crystal & space group & measured & functional & result \\
\hline
La2MgO4 & P42/ncm & - & r²SCAN & density 6.31 g/cm³; energy above competing phases 33 meV/atom; cohesive energy 6.44 eV/atom \\
copper palladium platinum oxide (CuPdPt2O7) & P-1 & - & r2SCAN+U & density 9.41 g/cm³ \\
Mg3As2Te2Se4 & R-3m & - & r2SCAN+rVV10 & density 5.12 g/cm³; energy above competing phases 24 meV/atom; cohesive energy 3.28 eV/atom \\
BeZn2SnP2Te2 & P-4m2 & - & r2SCAN+rVV10 & density 5.05 g/cm³; energy above competing phases 48 meV/atom; cohesive energy 3.22 eV/atom \\
tetragonal BaC2 & - & density 3.9 g/cm³ (X-ray density) & r2SCAN+rVV10 & density 3.92 g/cm³; energy above competing phases 66 meV/atom; cohesive energy 5.96 eV/atom \\
LiCuSb2Te4 & R3m & - & r²SCAN & density 5.93 g/cm³; energy above competing phases 41 meV/atom; cohesive energy 2.73 eV/atom \\
intermetallic Ga4Sn & R-3m & - & r2SCAN+rVV10 & density 6.52 g/cm³; energy above competing phases 127 meV/atom; cohesive energy 2.99 eV/atom; states at Fermi level 0.38 per eV per atom \\
Sc2NiIn & Fm-3m & - & GGA-PBEsol & density 5.87 g/cm³; energy above competing phases 147 meV/atom; states at Fermi level 0.76 per eV per atom \\
intermetallic Zr2Mo & P-3m1 & - & r2SCAN+D4 & density 7.78 g/cm³; energy above competing phases 127 meV/atom; states at Fermi level 0.92 per eV per atom \\
zirconium chloride (Zr5Cl4) & P-3m1 & - & r²SCAN & density 4.71 g/cm³; energy above competing phases 28 meV/atom; cohesive energy 5.07 eV/atom; states at Fermi level 0.37 per eV per atom \\
intermetallic TiNiZn2 & Fm-3m & - & r²SCAN & density 7.51 g/cm³; energy above competing phases 95 meV/atom; cohesive energy 3.31 eV/atom; states at Fermi level 0.49 per eV per atom \\
MnSe & P63mc & MnSe (cubic, Fm-3m): density 5.45 g/cm³ (298 K); MnSe (α, Fm-3m): cohesive energy 697.5 kJ/mol (298 K, mass spectrometry) & r²SCAN & density 4.45 g/cm³; energy above competing phases -202 meV/atom; cohesive energy 3.82 eV/atom \\
lithium aluminum selenide (LiAlSe2) & I-42d & - & r2SCAN+rVV10 & density 3.48 g/cm³; energy above competing phases -92 meV/atom; cohesive energy 3.94 eV/atom \\
pyrochlore Lu2V2O7 & - & - & r2SCAN+U & density 7.71 g/cm³; energy above competing phases 35 meV/atom \\
zinc cobalt sulfide (ZnCo3S4) & P-4m2 & - & r²SCAN & density 4.20 g/cm³; energy above competing phases 12 meV/atom; cohesive energy 4.05 eV/atom \\
chromium iridium vanadium oxide (CrIr2V3O12) & Imma & - & r2SCAN+U & density 5.30 g/cm³; energy above competing phases 73 meV/atom \\
zirconium aluminum carbide (Zr7Al6C11) & R-3m & - & r²SCAN & density 5.26 g/cm³; energy above competing phases 0 meV/atom; cohesive energy 6.76 eV/atom; states at Fermi level 0.08 per eV per atom \\
RbAsCl6 & F-43m & - & r2SCAN+rVV10 & density 2.68 g/cm³; energy above competing phases 23 meV/atom; cohesive energy 2.58 eV/atom \\
BeZnSi2P4 & I-4 & - & r²SCAN & density 2.97 g/cm³; energy above competing phases 10 meV/atom; cohesive energy 3.94 eV/atom \\
lanthanum tantalum oxide (LaTaO4) & P2/c & - & r²SCAN & density 7.69 g/cm³; energy above competing phases -51 meV/atom; cohesive energy 7.39 eV/atom \\
DyGaSb2 & C2221 & - & r2SCAN+rVV10 & density 7.88 g/cm³; energy above competing phases 82 meV/atom; states at Fermi level 0.19 per eV per atom \\
scandium titanium sulfide (ScTiS3) & R-3 & - & r²SCAN & density 3.11 g/cm³; energy above competing phases 40 meV/atom; cohesive energy 5.39 eV/atom \\
GeS & R3m & GeS (amorphous): density 3.31 g/cm³ & r2SCAN+D4 & density 4.19 g/cm³; energy above competing phases 95 meV/atom \\
Cu3Au-type ZrIr3 & - & - & r²SCAN & density 17.93 g/cm³; energy above competing phases -130 meV/atom; cohesive energy 7.54 eV/atom; states at Fermi level 0.63 per eV per atom \\
calcium scandium tantalum oxide (Ca2ScTaO6) & P21/m & - & r²SCAN & density 5.46 g/cm³; energy above competing phases 23 meV/atom; cohesive energy 6.80 eV/atom \\
Ca2OBr2 & Ibam & - & r²SCAN & density 3.56 g/cm³; energy above competing phases 23 meV/atom; cohesive energy 4.59 eV/atom \\
intermetallic BaSn2 & P-3m1 & - & HSEsol & density 6.03 g/cm³; energy above competing phases -39 meV/atom \\
Ba4Bi2HgZnO12 & R-3 & - & r²SCAN & density 7.93 g/cm³; cohesive energy 4.22 eV/atom; states at Fermi level 0.125 per eV per atom \\
mercury gallium selenide (HgGa2Se2) & P-6m2 & - & r2SCAN+rVV10 & density 6.28 g/cm³; cohesive energy 2.93 eV/atom \\
vanadium sulfide (V5S8) & C2/m & density 3.9 g/cm³ (single crystal, F2/m setting, measured density) & r²SCAN & density 3.41 g/cm³; energy above competing phases 34 meV/atom; cohesive energy 4.78 eV/atom \\
PdHfO4 & Cmmm & - & r²SCAN & density 8.31 g/cm³; cohesive energy 5.69 eV/atom \\
ordered Ba0.5Ca0.5Pt2 & P6/mmm & - & r²SCAN & density 11.27 g/cm³; cohesive energy 5.32 eV/atom; states at Fermi level 0.16 per eV per atom \\